We ran r2SCAN meta-GGA on a (110) slab of In1 Mg2 Rh3 [P4/mmm] (thickness t = 4.4 Å) and found that its γ_surf is 1.6 J m⁻².

We ran HSE06 hybrid DFT on a (11-20) slab of Mg1 Ni4 P2 [R-3m] (thickness t = 7.5 Å) (remark: doubtful: it includes the strain energy of another functional's geometry) and found that its γ_surf is 1.5 J m⁻².

We ran GGA-PBEsol on a (100) slab of Al5 Fe2 Ti1 [I4/mmm] (thickness t = 3.9 Å) and found that its γ_surf is 2.1 J m⁻².

We ran PET-OMat-S (machine-learned potential) on a (11-20) slab of Al1 Ca1 Cu2 [R-3m] (thickness t = 12.6 Å) and found that its γ_surf is 1.1 J m⁻².

When a (010) slab of digallium trisulfide [Cm] (thickness t = 5.5 Å) is calculated with r2SCAN meta-GGA (remark: doubtful: it includes the strain energy of another functional's geometry), the γ_surf is 0.5 J m⁻².

We ran r2SCAN meta-GGA on the (110) surface of Ti5Co4Al [P4/mmm] (6.1 Å film) (remark: doubtful) and found that its γ_surf is 2.2 J m⁻².

We ran MACE-MPA-0 (machine-learned potential) on a (110) slab of Al5 Ta1 Ti4 [P4/mmm] (thickness t = 4.0 Å) and found that its γ_surf is 1.6 J m⁻².

When a (100) slab of Mg1 O4 Zn3 [I4/mmm] (thickness t = 4.3 Å) is calculated with HSE06 hybrid DFT, the γ_surf is 0.8 J m⁻².